{"compound": "chlorine substituting for oxygen in amorphous indium gallium zinc oxide (In:Ga:Zn = 2:3:1)", "system": "O site originally coordinated by two Ga at 1.84 and 1.87 Å and one In at 2.07 Å", "method": "HSE06 (relaxed in HSE06)", "remark": "a learned potential made the glass; not checked against measurements; one site in one model; the ion has left its site, so it's more like an interstitial near a neutral vacancy; includes a lasting rearrangement of the glass; the glass itself moved as HSE06 relaxed it", "transition level below conduction band (+1/-1) [eV]": -0.41}
{"compound": "*NH₃ → *NH₂ + *H on NiSi₂(111) (Si-terminated)", "method": "optB88-vdW//rev-vdW-DF2", "remark": "not checked against measurements", "reaction energy (each species adsorbed separately) [eV]": -0.37}
{"compound": "Sc in place of one Ru atom 4.2 Å below the Ru(0001) surface", "method": "RPBE on rescaled rev-vdW-DF2 geometries", "remark": "the same calculation in rev-vdW-DF2 missed its lab check on pure metals", "substitution energy (Sc taken from solid Sc, Ru returned to solid Ru) [eV]": -0.09}
{"compound": "amorphous InGaZnO₄ (a-InGaZnO₄)", "system": "Ga atom (bonded to 5 O; 3.64 Å from the defect) at interstitial H (charge -1; as H on metal; nearest metals In at 1.7 Å, Ga at 2.4 Å, In at 2.6 Å, In at 3.1 Å and In at 3.2 Å)", "method": "LAK on r²SCAN geometries", "remark": "such values missed their lab check; a learned potential made the glass; usually not the lowest form at this charge", "quadrupole coupling C_Q of ⁷¹Ga [MHz]": -21.8}
{"compound": "2-atom copper cluster adsorbed on the hydrogen-passivated 4H-SiC(0001) surface (one H per outermost Si)", "system": "lowest-energy structure found, unreacted with the surface", "method": "rev-vdW-DF2", "remark": "the same calculation in r2SCAN+rVV10 missed its lab check; rests on an intact structure that is metastable against reacting with the surface", "binding energy per atom against isolated adatoms (positive if bound) [eV]": 0.98, "energy to detach one atom as an isolated adatom [eV]": 1.96, "energy per atom relative to the bulk metal [eV]": 2.11, "binding energy per atom against free atoms (positive if bound) [eV]": 1.48}
{"compound": "(101̄4)-oriented MgCl₂ surface", "system": "ligand transfer Cl* + Hacac → acac* + HCl, which hands acac to a top Mg atom (originally bonded to 5 Cl), cell area 1.56 nm²", "method": "RPBE//r²SCAN+rVV10", "remark": "not checked against measurements", "adsorption energy before reaction (negative if bound) [eV]": -0.31, "reaction energy (from the separated reactants to the separated products) [eV]": 0.35, "reaction energy (from the separated reactants to the adsorbed products, before desorption) [eV]": 0.67}
{"compound": "N on O's site in amorphous In-Zn oxide (In:Zn = 1:1)", "system": "at an O site originally bonded to In at 2.10 Å, In at 2.14 Å, In at 2.17 Å, In at 2.18 Å", "method": "DD-PBE0", "remark": "a learned potential made the glass; not checked against measurements, and a related check on crystals missed; one site in one model", "transition level below conduction band (+1/-1) [eV]": 0.75, "transition level above valence band (+1/-1) [eV]": 1.91}
{"compound": "a-Si₃N₄ surface bearing 4.3 NH₂ groups and 4.3 NH groups per nm²", "system": "reaction N-H* + HfI4 → N-HfI3* + HI, 1.16 nm² surface unit cell, gas-phase pressure of 10 Pa", "method": "transition-state theory on ωB97M-V//r²SCAN+rVV10", "remark": "not checked against measurements; its edge-sharing tetrahedra may be unusually reactive; one patch of a glass that a learned potential made; other bonds change too; the adsorbed by-product has given its proton to another atom; the slab has a lower form", "Arrhenius activation energy of desorption of the gaseous product (250 °C) [eV]": 0.80, "log10 of the rate constant of desorption of the gaseous product in s⁻¹ (250 °C)": 8.1}
{"compound": "AlH(CH₃)* fragmentation step giving AlH* + CH₃* on a RhAl(110) slab with an Al/Rh mixed termination", "method": "optB88-vdW//rev-vdW-DF2", "remark": "this method puts whole depositions too far uphill; a bond is so stretched that an adsorbate may be little more than its pieces", "reaction energy (each species adsorbed separately) [eV]": 0.86}
{"compound": "second transition state in the aqueous cleavage of the Si-Si bond of Si(SiH3)2(OH)-SiH3 (a cluster model of silicon) by OH⁻", "system": "1 further explicit water, etchant at 1 mol/L, associative path; at this point: Si-Si breaks", "method": "ωB97M-V/SMD//B3LYP-D4", "Si-Si Wiberg bond order (bond to the leaving group)": 0.50, "intrinsic atomic orbital charge on the central Si [e]": 0.95, "intrinsic atomic orbital charge on the leaving Si [e]": -0.03}
{"compound": "amorphous oxide with a metal composition of In:Ga:Zn = 3:1:2", "system": "O atom (bonded to 1 In, 2 Ga and 1 Zn; 3.76 Å from the defect) at interstitial H (charge +1; as a hydroxyl; nearest metals In at 2.6 Å, In at 2.7 Å, Ga at 2.9 Å, In at 3.0 Å and Ga at 3.1 Å)", "method": "HSE06 on r²SCAN geometries", "remark": "such values missed their lab check; a learned potential made the glass; the sign means little, as η is near 1", "quadrupole coupling C_Q of ¹⁷O [MHz]": -3.32}
{"compound": "Si₂CN₄", "space_group": "Aea2, No. 41", "system": "N-site H (H_N), Wyckoff 8b site, 1-fold coordinated by C, mean neighbour distance 1.21 Å", "method": "DD-RSH-CAM", "distance from the H atom to its nearest neighbour, C (charge +2) [Å]": 1.08, "displacement of the H atom from the lattice site (charge +2) [Å]": 1.39, "distance from the H atom to its nearest neighbour, Si (charge 0) [Å]": 1.45, "displacement of the H atom from the lattice site (charge 0) [Å]": 0.35, "distance from the H atom to its nearest neighbour, C (charge -2) [Å]": 1.09, "displacement of the H atom from the lattice site (charge -2) [Å]": 1.57}